Computed values

Crystal & System & Functional & Result \\
\hline
cyclo[C(CH(CH$_{3}$)$_{2}$)CH$_{2}$CH$_{2}$CH(CH$_{3}$)CHCH] adsorbate on the (10-11) surface of ruthenium & - & rev-vdW-DF2 & minimum bond length from adsorbed-species carbon to surface ruthenium 2.15 angstrom; minimum bond length from adsorbed-species hydrogen to surface ruthenium 1.88 angstrom; r$_{max}$(C–C), adsorbate-internal bonds 1.54 angstrom; longest intra-adsorbate C-H bond length 1.20 angstrom \\
CpH adsorbed on Ru/Si-terminated CsCl-type RuSi(110) & - & rev-vdW-DF2 & minimum bond length from adsorbed-species carbon to surface ruthenium 2.29 angstrom; r$_{max}$(C–C), adsorbate-internal bonds 1.52 angstrom \\
CH$_{2}$ on the bare RuAl(110) surface & coverage 1.00 per nm², intact & RPBE & min. d(C–Ru), adsorbate C to surface Ru 2.11 angstrom \\